[hybrid DFT (HSE06)] oxygen vacancy with 2 incorporated fluorine atoms near the interface of amorphous HfO2 on amorphous In2O3, d_int = 0.0 Å (in a-HfO2, from interface #1) (remark: one site in one model; a lower structure may be missing; includes a wider rearrangement of the stack; not checked against measurements): binding energy (positive if bound) relative to 2 separate atoms of interstitial F 5.1 Å into the amorphous HfO2, Fermi level at the VBM of amorphous In2O3 = 3.67 eV, F binding energy, positive when bound, referenced to 2 separate F_i 5.1 Å into a-HfO2, E_F at mid-gap of a-In2O3 = 3.67 eV, binding energy (positive if bound) relative to 2 separate atoms of interstitial F 5.1 Å into the amorphous HfO2, Fermi level at the CBM of amorphous In2O3 = 3.67 eV